Computed values

the tetragonal Ba₈Hf₃O₂₄Sb₄(112) surface (I4/mmm, #139) (terminated by half a layer of Sb, with Ba₄O₁₂ beneath, from the bulk band edges) was studied in r²SCAN, where its ionization energy equals 5.21 eV.
the tetragonal AlInMnTe₄(100) surface (I4̄, #82) (terminated by half a layer of Te, with MnInAl beneath, from the bulk band edges) was studied in r2SCAN+rVV10, where its ionization energy equals 6.05 eV.
Within HSE, the orthorhombic H₆Mg₂Na₂Ni(110) surface (Pnma, #62) (NaH-terminated, with NaMg₂H₂ beneath, from the bulk band edges) is found to have an ionization energy of 3.46 eV.
Within r²SCAN, the orthorhombic O₁₀Sn₂Ti₃(100) surface (Cmm2, #35) (terminated by 5 O, with Ti₆Sn₄O₁₀ beneath, from the bulk band edges) is found to have an ionization energy of 7.81 eV.
the melilite-type Ge₂O₇Sr₂Zn(101) surface (terminated by O (out of GeO), with Sr, O, O, Ge (out of GeO) and O beneath, from the bulk band edges) was studied in HSE, where its ionization energy equals 7.16 eV.
the triclinic ordered GeSe₀.₇₅S₀.₂₅(11̄2) surface (P1̄, #2) (SeS-terminated, with 2 Se and 4 Ge beneath, from the bulk band edges) was studied in r2SCAN+rVV10, where its ionization energy equals 5.34 eV.
Within HSE, the rhombohedral ordered ZnSe₀.₂₅S₀.₇₅(101̄16) surface (R3m, #160) (Zn₄SeS₃-terminated, with Zn₄SeS₃ beneath, from the bulk band edges) is found to have an ionization energy of 6.29 eV.
Within r²SCAN, the (101̄1) facet of rhombohedral NaLuS₂ (sodium lutetium sulfide) (R3̄m, #166) (terminated by half a layer of Na, with S beneath, from the bulk band edges) is found to have an ionization energy of 5.29 eV.